Simulation summary

formula, space group, system, theory, remark, m_e* [m₀]
Sr2CP2Cl2, #12, "biaxial ε_∥ = -3%, (001) plane", DFT (LDA), -, 1.21
CdZnCl2Br2, #8, "biaxial ε_∥ = +2%, (100) plane", DFT (LDA), -, 0.29
Na2LiS3, #38, -, SCAN, -, 0.36
SrHfS3, P4mm, -, DFT-r2SCAN, -, 0.27
Ga2InN3, #146, "+1.6% uniaxial deformation along [0001], cell otherwise fixed", DFT-r2SCAN, -, 0.11
double perovskite Cs2AgInF6, Fm-3m, "+3% uniaxial strain along [001], other dimensions held", GLLB-SC, -, 0.51
Al6P5As, #156, -, vdW-DF-C09, -, 0.35
YGaO3, R32, -, DFT-PBE, -, 0.37
Zr2N2S, #194, [1-100] axis strained uniaxially by +1.5%, DFT-r2SCAN, -, 0.44
MgGeSb2, #33, "under biaxial strain of +1% in the (001) plane, other dimensions fixed", DFT-PBE, -, 0.04
TaNbO5, #6, "under biaxial strain of +1.5% in the (001) plane, other dimensions fixed", DFT-PBEsol, doubtful, 0.45
Ba2YNbO6, Fm-3m, +0.75% biaxial strain in the (001) plane, DFT-r2SCAN, doubtful, 0.71